Simulation summary

- MoC (molybdenum monocarbide) (P-6m2), Au diffusion by exchange with a vacancy, substituting for C, as a complex with a vacant C site: PBEsol on r²SCAN geometries (remark: not checked against measurements; the host rearranges differently round the pair and the lone vacancy) solute–vacancy binding energy (positive = attractive) 0.83 eV
- IrO2 (iridium oxide) (P4_2/mnm), Bi diffusion by exchange with a vacancy, substituting for Ir, as a complex with a vacant Ir site: optB86b-vdW on r²SCAN geometries (remark: not checked against measurements) solute–vacancy binding energy (positive = attractive) 0.62 eV
- Ti (titanium) (P6_3/mmc), Os diffusion by exchange with a vacancy, substituting for Ti, as a complex with a vacant Ti site: RPBE on r²SCAN geometries (remark: not checked against measurements) solute–vacancy binding energy (positive = attractive) 0.27 eV
- NiSi (nickel monosilicide) (Pnma), Ir diffusion by exchange with a vacancy, Ir on an Si site next to an Si vacancy, the lowest-energy complex having Ir shifted to Ni's site, axis order b < a < c: optB86b-vdW on r²SCAN geometries (remark: not checked against measurements; the host rearranges differently round the pair and the lone vacancy) solute–vacancy binding energy (positive = attractive) 0.93 eV
- ZrB2 (P6/mmm), Be migration by the vacancy mechanism, on Zr's site, paired with a vacancy of Zr: PBEsol on r²SCAN geometries (remark: not checked against measurements; may not be converged with the cell's size) solute–vacancy binding energy (positive = attractive) 0.03 eV
- Mo2C (Pbcn), Si migration by the vacancy mechanism, on Mo's site, paired with a vacancy of Mo, axes a < c < b: r2SCAN (remark: not checked against measurements) solute–vacancy binding energy (positive = attractive) 0.79 eV
- TaN (P-62m), V migration by the vacancy mechanism, on Ta's site, paired with a vacancy of Ta: r2SCAN (remark: not checked against measurements; may not be converged with the cell's size) solute–vacancy binding energy (positive = attractive) -0.01 eV
- NbN (niobium nitride) (P-6m2), Li diffusion by exchange with a vacancy, substituting for Nb, as a complex with a vacant Nb site: optB86b-vdW on r²SCAN geometries (remark: not checked against measurements) solute–vacancy binding energy (positive = attractive) 0.53 eV